With r2SCAN, we obtain for an O atom (bonded to 4 Zn; 3.38 Å from the defect) at an O vacancy holding two H (charge +2; as one H on metal and a hydroxyl; the missing O was bonded to 2 In and 2 Zn; nearest metals Zn at 1.8 Å, In at 2.1 Å, In at 2.4 Å, Zn at 3.0 Å and Ga at 3.4 Å) in amorphous InGaZnO_x (In/Ga/Zn molar ratio 1/1/2) (remark: such values missed their lab check; a learned potential made the glass) an electric quadrupole coupling constant C_Q of the O-17 nucleus of 2.03 MHz and an EFG asymmetry parameter η of 0.44. Calculations on the gas-phase dissociation GaMe2Cl → GaMe2 + Cl with r2SCAN-D4//ωB97X-D3(BJ) (remark: not checked against measurements) yield a bond dissociation energy (BDE) at 0 K of 4.69 eV. With RPBE on rescaled r2SCAN geometries, we obtain for a free-standing (111) slab, 1.89 nm thick, of scandium trialuminide (Al3Sc) (space group Pm-3m) (8-atomic-layer slab, ordered H adsorption on the top side at a coverage of 3.5 × 10¹⁴ atoms/cm², conduction along [1-21] at 300 K) (remark: not checked against measurements) a G_ball/W of 8.00 G₀/nm, a ballistic conductance per unit cross-sectional area of 0.324 ×10¹⁵ S/m², an area-normalized ballistic conductance relative to bulk of 0.583, a conductivity relative to bulk at the same constant relaxation time of 0.349 and a ballistic conductance normalised by that of the bare film for the same transport direction of 0.871. With harmonic transition-state theory on RPBE//rev-vdW-DF2, we obtain for the reaction Ru(Me-amd)2(CO)2* → Ru(Me-amd)2(CO)* + CO* on Ru(0001) precovered with 12.6 Si per nm² (1.59 nm² cell, Me-amd: N,N'-dimethylacetamidinate) (remark: the surface itself rearranges; an adsorbed state may be short-lived; the layer has a lower arrangement that the search missed; the layer rearranges into a lower form than its reference; the search may have missed a lower arrangement of the layer; DFT didn't follow the whole path; may be too fast, as any rise to the separated fragments isn't counted; the reactant is unbound in this method, so this means little) a log₁₀ of the forward rate constant kf (s⁻¹) at 200 °C of -7.0, a log₁₀ of the forward rate constant kf (s⁻¹) at 300 °C of -4.1 and a log₁₀ of the forward rate constant kf (s⁻¹) at 400 °C of -2.1. With PBEsol, we obtain for a substitutional Sb impurity at the Al site (Sb(Al)) in zinc-blende aluminum arsenide (uncharged) (remark: from a small supercell, whose images affect the defect strongly) a direction-independent on-site spring constant k of antimony of 8.1 eV/Å². With PBE0-D3(BJ), we obtain for the gas-phase reaction YCp3(OMe2) → YCp3 + Me2O (remark: not checked against measurements) a DH_298 (bond dissociation enthalpy) of 42.7 kJ/mol and a ΔS of reaction at T = 298 K and p = 1 bar of 152 J/(mol K). Calculations on gaseous WOCl4(OMe2) (name: tetrachloro(dimethyl ether)oxotungsten) with binary-encounter-Bethe (BEB) theory on Hartree-Fock orbitals with an ωB97M-V threshold (remark: not checked against measurements; Hartree-Fock's electronic state may differ from DFT's) yield a total electron impact ionisation cross-section at 100 eV of 22.9 Å², a total electron impact ionisation cross-section at 200 eV of 18.4 Å², a total electron impact ionisation cross-section at 500 eV of 11.0 Å² and a total electron impact ionisation cross-section at 1000 eV of 6.67 Å². Calculations on a Ga atom (bonded to 4 O at 1.83 to 1.96 Å) in a-InGaZnO4 (low density, 5.53 g/cc) (quenched structure 8, no defects) with LAK on r2SCAN geometries (remark: such values missed their lab check; a learned potential made the glass) yield a ⁷¹Ga quadrupolar coupling constant C_Q of 22.3 MHz. Calculations on the reaction Co(iPr-amd)2* → Co(CH3CH(CH3)NC(CH2)NCH(CH3)CH3)(iPr-amd)* + H* on Si-terminated CoSi2(111) (iPr-amd: N,N'-diisopropylacetamidinate) with rev-vdW-DF2 (remark: this method puts whole depositions too far uphill) yield a reaction energy at infinite separation of the adsorbed species of -0.76 eV. Calculations on a short-circuited RuO2(100)/Hf0.5Zr0.5O2(001)/RuO2(100) capacitor with a polar Pca2_1 film and O-terminated electrodes (8 cation planes thick, ordered alloy, rutile RuO2 strained to fit the film, abrupt single-domain model, polarization counted from cubic fluorite, polarized from bottom to top, with one O moved from the film's outermost layer into the electrode at the bottom interface, one per 79 Å², neutral cell, planes counted from the interface that the polarization points away from) with r2SCAN+rVV10 (remark: not checked against measurements; the film became distorted at an interface) yield a LDOS at EF (cation plane 1) of 0.046 per eV per cation, a LDOS at EF (cation plane 2) of 0.0030 per eV per cation, a LDOS at EF (cation plane 3) of 0.00030 per eV per cation, a LDOS at EF (cation plane 4) of 2.2e-05 per eV per cation, a LDOS at EF (cation plane 5) of 1.3e-05 per eV per cation and a LDOS at EF (cation plane 6) of 0.00015 per eV per cation. With HSE06 on r2SCAN geometries, we obtain for an In atom (bonded to 5 O at 2.13 to 2.17 Å) in amorphous InGaZnO_x (In/Ga/Zn molar ratio 4/1/1) (quenched structure 1, no defects) (remark: such values missed their lab check, which had only other elements; a learned potential made the glass) a ¹¹⁵In quadrupole coupling C_Q (eQV_zz/h) of 222 MHz. With r2SCAN, we obtain for the N interstitial (N(i)) in AlIr (space group Pm-3m) (most stable site with zero-point energy, N next to 4 Al and 2 Ir, N taken from NH3 with release of H2) (remark: not checked against measurements; the real crystal is probably full of vacancies, unlike this ideal one) an E_sol (with ZPE) of 3.93 eV. Calculations on the etch step COF2(g) → COF (on 1 O) + F (on 1 Ti) (COF2 breaking its C-F bond) on uncovered (110) surface of TiO2 in the rutile structure (1.15 nm² slab cell) with r2SCAN+rVV10 (remark: sensitive to the slab's thickness) yield a transition-state Bader charge of the reacting Ti atom of 2.38 e, a transition-state Bader charge of the reacting O atom of -1.07 e, a transition-state Bader charge of the reacting C atom of 2.32 e and a transition-state Bader charge of the reacting F atom of -0.63 e. Calculations on the gas-phase reaction InMe3 + HF → InMe2F + CH4 with transition-state theory on CCSD(T)//PBE0-D3(BJ) (remark: not checked against measurements; the barrier from the reactants' complex may be much higher) yield a log10 of the pseudo-first-order rate constant in s⁻¹ at 100 Pa of co-reactant and 200 °C of 2.0, a log10 of the pseudo-first-order rate constant in s⁻¹ at 100 Pa of co-reactant and 300 °C of 2.2 and a log10 of the pseudo-first-order rate constant in s⁻¹ at 100 Pa of co-reactant and 400 °C of 2.4. With scalar-relativistic Hartree-Fock, we obtain for a pair of neutral S and Sr atoms in vacuum (unrestricted formalism, lowest electronic state obtained) (remark: unlike r2SCAN's) a 2M_S at R = 1.2 Å of 0.00 and a 2M_S at R = 1.6 Å of 2. With PBEsol, we obtain for Sc2Ru12P7 (space group P-6) (r2SCAN structure) a ρ₀λ product along a (constant mean free path approximation) of 50.5 ×10⁻¹⁶ Ω m², a ρ₀λ product along c (constant mean free path approximation) of 13.4 ×10⁻¹⁶ Ω m² and a ρλ (constant λ, from direction-averaged σ) of 26.3 ×10⁻¹⁶ Ω m². Calculations on SiH4 adsorbed on Mo(110) precovered with 2.9 (CH3)3CN per nm² (1.75 nm² cell) with optB88-vdW//rev-vdW-DF2 (remark: the same calculation in rev-vdW-DF2 missed its lab check on clean surfaces; it may split as it lands) yield a binding energy to the surface (negative if bound) of -2.10 eV. Calculations on AlCl2I adspecies on the Al termination of CuAl2(001) (theta phase) with r2SCAN+rVV10//rev-vdW-DF2 (remark: the same calculation in rev-vdW-DF2 missed its lab check on binding energies) yield a free energy of adsorption with harmonic vibrational contributions at 200 °C and 10 Pa of -0.65 eV, a free energy of adsorption with harmonic vibrational contributions at 300 °C and 10 Pa of -0.39 eV and a free energy of adsorption with harmonic vibrational contributions at 400 °C and 10 Pa of -0.13 eV. Calculations on H2O2 adsorbed on Si(100)-(2×1), with one F on each dimer atom (coverage 0.85 per nm², reacted: split into 2 × OH (on Si), 1 O-O bond opened) with HSE06-D3//r2SCAN+rVV10 (remark: not checked against measurements; other products may be lower) yield a reactive adsorption energy from the gas (negative if exothermic) of -5.77 eV. Calculations on a freestanding [110]-oriented nanowire, 0.48 nm in diameter, of tungsten disilicide (WSi2) (space group I4/mmm) (6 atoms/cell, cell formula W2Si4, 300 K, I ∥ wire axis) with RPBE on rescaled r2SCAN geometries (remark: not checked against measurements; partly reconstructed from the ideal cut; run without spin, though it may be magnetic) yield a conductance in the ballistic limit of 2.24 G₀, a ballistic conductance per unit cross-sectional area of 0.958 ×10¹⁵ S/m², an area-normalized ballistic conductance relative to bulk of 7.21 and a conductivity relative to bulk at the same constant relaxation time of 5.33. With HSE06, we obtain for Si adatom on free-standing monolayer 2H-MoSe2 (remark: the same atoms are lower as another defect; such sites, shapes and spins missed their lab check) a Si height above the top atomic layer in charge state +1 of 1.60 angstrom, a Si Bader charge, charge state +1 of 0.78 e, a M_tot (spin only, q = 0) of 2 μ_B, a minimum Si–Se distance for defect charge 0 of 2.34 angstrom, a Si height above the top atomic layer in charge state 0 of 2.32 angstrom and a Si Bader charge, charge state 0 of 0.34 e. Calculations on a substitutional Ca impurity at the C site (Ca(C)) in 4H-silicon carbide (space group P6_3mc) (lattice site of multiplicity 2 and Wyckoff letter b, bonded to 4 Si, bond lengths averaging 1.88 Å) with DD-RSH-CAM yield a (+4/+3) CTL above the VBM of 0.59 eV, a (+4/+3) CTL below the CBM of 2.74 eV, a (+3/+2) CTL above the VBM of 1.12 eV, a (+3/+2) CTL below the CBM of 2.22 eV, a (0/−1) CTL above the VBM of 2.64 eV and a (0/−1) CTL below the CBM of 0.69 eV. Calculations on an O atom (bonded to 4 In; 3.41 Å from the defect) at an O vacancy holding one H (charge -1; as H on metal; the missing O was bonded to 3 In; nearest metals In at 2.1 Å, In at 2.2 Å, In at 2.3 Å, In at 2.6 Å and In at 3.6 Å) in amorphous InGaZnO_x (In/Ga/Zn molar ratio 10/1/1) with LAK on r2SCAN geometries (remark: such values missed their lab check; a learned potential made the glass; it may ionize in a larger cell; metals trap two of the electrons, and in HSE06 such forms are almost never as stable as charge +1) yield an electric quadrupole coupling constant C_Q of the O-17 nucleus of 2.85 MHz. Calculations on the aqueous cleavage of the In-O bond of In(OH)2(H2O)-OGa(OH)2(H2O) (a cluster model of an oxide of In, Ga, Zn or Sn, such as IGZO or ITO) by F⁻ (3 further explicit waters, etchant at 1 mol/L, a path on which the metal first binds the new group) with LC-ωPBE-D3(BJ)/SMD//B3LYP-D4 (remark: this method missed its lab check; the metal has fewer neighbors than in many solids, so may react far more easily than its film; the metal may hold too few waters; ωB97M-V's barriers on metals are below measured ones; forms with a further bridge, which can be much lower, were left out) yield a largest free energy barrier at 25 °C measured from the reactants or any preceding minimum of 30.3 kJ/mol and a decadic logarithm of the Eyring–Polanyi rate per bond in s⁻¹ at 25 °C with etchant at 1 mol dm⁻³ of 7.5.